| compound | space group | method | intraband plasma frequency [eV] | r.m.s. Fermi speed [×10⁵ m/s] | λ × ρ0 [×10⁻¹⁶ Ω m²] | plasma frequency along the direction where it is lowest [eV] | ħω_p (max) [eV] | product of resistivity and electron mean free path along the most favourable axis [×10⁻¹⁶ Ω m²] |
|---|---|---|---|---|---|---|---|---|
| Bi3La8SeTe4 | R-3m, no. 166 | r²SCAN+rVV10 | 2.98 | 4.80 | 28.3 | 2.93 | 3.10 | 26.4 |
| Cr5Ir6W | P2/m, no. 10 | DFT (r2SCAN) | 3.67 | 3.08 | 13.8 | 3.45 | 3.82 | 13.5 |
| CaAu4Si | Cmcm | DFT (r2SCAN) | 4.68 | 6.77 | 16.5 | 3.55 | 5.32 | 12.6 |
| Ga3NiY2 | P3m1, no. 156 | DFT (r2SCAN) | 3.00 | 4.35 | 25.1 | 2.65 | 3.16 | 21.7 |
| CoIn2La6Ni | P-1, no. 2 | DFT (r2SCAN) | 2.59 | 3.19 | 25.2 | 2.05 | 2.88 | 21.3 |
| ordered Ba0.625Ca0.375 | P4/mmm, no. 123 | DFT (r2SCAN) | 1.53 | 2.68 | 62.6 | 1.46 | 1.65 | 56.8 |
| Ag2Au3In | Pmmn, no. 59 | DFT (r2SCAN) | 7.01 | 11.3 | 11.8 | 5.73 | 8.21 | 8.92 |
| Co5Fe3 | I4mm, no. 107 | DFT (r2SCAN) | 6.86 | 5.36 | 7.99 | 6.67 | 6.95 | 7.57 |
| AgPd3S | Pma2, no. 28 | DFT (r2SCAN) | 3.21 | 3.84 | 19.9 | 2.84 | 3.45 | 17.3 |
| CrMgPd14 | P4/mmm, no. 123 | DFT (r2SCAN) | 4.50 | 2.94 | 8.66 | 4.14 | 4.66 | 8.25 |
| AgCr(PO4)2 | P-1 | r²SCAN+U | 0.25 | 1.00 | 903 | 0.19 | 0.31 | 613 |
| AlGa2V3 | Cmmm, no. 65 | DFT (r2SCAN) | 3.88 | 4.07 | 14.3 | 3.63 | 4.26 | 11.4 |
| Fe8VZr3 | R3m, no. 160 | DFT (r2SCAN) | 2.76 | 2.28 | 17.6 | 2.48 | 2.89 | 16.0 |
| FeLa3 | P-1, no. 2 | DFT (r2SCAN) | 2.16 | 2.66 | 30.2 | 1.81 | 2.64 | 21.8 |
| LaAgAl | Imm2 | DFT (r2SCAN) | 2.62 | 3.51 | 27.5 | 2.41 | 2.89 | 24.5 |
| InMg5Sr6 | Cmmm, no. 65 | DFT (r2SCAN) | 3.29 | 4.31 | 21.5 | 3.23 | 3.37 | 21.2 |